Computed values

Within AM05, the (110) surface of LaZrPd2 in P4/mmm (7.1 Å film) is found to have a WF of 2.4 eV. Within HSE12s, Ga substituting for Cd (next to 4 Te) in Cd2Zn3S2Te3 in Cm (1 in 6) (remark: doubtful) is found to have a total spin magnetic moment of the cell of 0.500 μ_B and a highest spin moment of any atom of 0.133 μ_B. The (010) surface of SnSi3C in Imm2 (3.8 Å film) was studied in DFT (r2SCAN), where its avg. NN distance rNN equals 2.204 Å, its height difference between the highest and lowest nuclei in the film equals 3.764 Å and its shortest nearest-neighbor distance equals 1.991 Å. The (010) surface of Ca3PdCu in P21/m (6.3 Å film) was studied in DFT (PBEsol), where its WF equals 2.7 eV. Within SCAN+rVV10, a neutral vacant tantalum site (VTa) in Ru₃Ta in #12 (supercell of 32 atoms, under tantalum-rich conditions) (remark: doubtful: it includes the strain energy of another functional's geometry) is found to have a ΔEf of 4.8 eV. WMoAgLaO₈ in #82 was studied in DFT (r2SCAN) (remark: doubtful), where its directional harmonic mean hole mass ⟨1/mh*⟩⁻¹ equals 5.928 m₀. an Au₂LaCa₂(101) slab in #127 (7.6 Å thick film) was studied in DFT (r2SCAN), where its surface formation energy equals 0.9 J m-2. a Ga₂Co₃V(110) slab in #123 (3.8 Å thick film) was studied in DFT (r2SCAN) (remark: doubtful), where its WF equals 4.6 eV. Within DFT (r2SCAN), the (110) surface of Ti2CoCu in P4mm (4.3 Å film) is found to have a WF of 4.2 eV. Within DFT (r2SCAN), Ni₈Pt₂Fe₅Mn in #1 is found to have a volume of 12 Å³/atom. Within DFT (r2SCAN), an Al₄V₅(110) slab in #139 (12.2 Å thick film) is found to have a D(E) averaged from about 0.2 eV below to about 0.2 eV above EF of 0.653 states/eV per atom. an Y₂CaO₂(100) slab in #139 (7.8 Å thick film) was studied in DFT-LDA, where its WF equals 2.8 eV. a Cu₂MgCaP₂(112̄0) slab in #164 (5.9 Å thick film) was studied in hybrid DFT (HSE06), where its theoretical band gap equals 0.6 eV. an AlNi₇(100) slab in #139 (8.7 Å thick film) was studied in hybrid DFT (HSE06), where its theoretical band gap equals 0.0 eV. Within PBEsol+DMFT, a palladium atom occupying a cobalt lattice site (PdCo) in CoLaSrH₆ in #216 (1/8 substitution) is found to have a maximum PM-phase persistent d-shell moment of 0.771 μ_B and a max. d-shell μ_inst of 1.428 μ_B. Mo₄TaSi₃ in #15 was studied in BEEF-vdW, where its D(E) averaged from about 0.4 eV below to about 0.4 eV above EF equals 0.651 states/eV per atom.